Computed values

ωB97M-V//ωB97X-D3(BJ) gives the gas-phase dissociation SiMe(NC4H8) → SiMe + NC4H8 (ligand: pyrrolidino) (remark: not checked against measurements) a BDE at 0 K of 4.03 eV.
ωB97M-V//ωB97X-D3(BJ) gives the gas-phase dissociation Ta(NtBu)(NMe2)3 → Ta(NMe2)3 + NtBu (remark: not checked against measurements) a BDE at 0 K of 6.14 eV.
PBE0-D3(BJ)//ωB97X-D3(BJ) predicts that vapor-phase P(SiH₃)₂ splitting into neutral P(SiH₃) and SiH₃ fragments (remark: not checked against measurements) has a BDE at 0 K of 2.90 eV.
CCSD(T)//ωB97X-D3(BJ) predicts that the gas-phase dissociation phenol → C6H5O (SMILES Oc1[c]cccc1) + H (remark: not checked against measurements) has a BDE at 0 K of 4.82 eV.
CCSD(T)//ωB97X-D3(BJ) predicts that the splitting of a free InClI₂ molecule into neutral InI₂ and Cl fragments (remark: not checked against measurements) has a BDE at 0 K of 3.61 eV.
ωB97M-V//ωB97X-D3(BJ) gives the gas-phase dissociation Ga(C5Me5)Me2 → Ga(C5Me5)Me + CH3 (remark: not checked against measurements) a BDE at 0 K of 3.03 eV.
PBE0-D3(BJ)//ωB97X-D3(BJ) predicts that the gas-phase dissociation WF6(NMe3) → WF6 + NMe3 (remark: not checked against measurements) has a BDE at 0 K of 0.40 eV.
PBE0-D3(BJ)//ωB97X-D3(BJ) gives the gas-phase dissociation MoCpCl(CO)2 → MoCl(CO)2 + Cp (remark: not checked against measurements; a ground state's spin is unsure) a BDE at 0 K of 3.91 eV.
ωB97M-V//ωB97X-D3(BJ) gives the gas-phase dissociation iPrOH → CH3CHOH + CH3 (parent molecule: isopropanol) (remark: not checked against measurements) a BDE at 0 K of 3.66 eV.
r2SCAN-D4//ωB97X-D3(BJ) predicts that the splitting of a free SiCl₃I molecule into neutral SiCl₂I and Cl fragments (remark: not checked against measurements) has a BDE at 0 K of 4.40 eV.
CCSD(T)//ωB97X-D3(BJ) gives the gas-phase dissociation GeH2Br2 → GeH2Br + Br (remark: not checked against measurements) a BDE at 0 K of 3.42 eV.
ωB97M-V//ωB97X-D3(BJ) gives the gas-phase dissociation NH2OH → H2NO + H (parent molecule: hydroxylamine) (remark: not checked against measurements) a BDE at 0 K of 3.15 eV.
B2GP-PLYP-D3(BJ)//ωB97X-D3(BJ) gives the gas-phase dissociation Mg(NEt2)(OH) → Mg(OH) + NEt2 (remark: not checked against measurements) a BDE at 0 K of 2.99 eV.
B2GP-PLYP-D3(BJ)//ωB97X-D3(BJ) predicts that the gas-phase dissociation 4-FC6H4NH2 → C6H4F (SMILES Fc1cc[c]cc1) + NH2 (parent molecule: 4-fluoroaniline) (remark: not checked against measurements) has a BDE at 0 K of 4.41 eV.
r2SCAN-D4//ωB97X-D3(BJ) predicts that the splitting of a free Ge(O)H₂ molecule into neutral GeH₂ and O fragments (remark: not checked against measurements) has a BDE at 0 K of 4.70 eV.
B2GP-PLYP-D3(BJ)//ωB97X-D3(BJ) predicts that the splitting of a free CH₃CF₂ molecule into neutral CH₃CF and F fragments (parent molecule: 1,1-difluoroethyl radical) (remark: not checked against measurements) has a BDE at 0 K of 4.70 eV.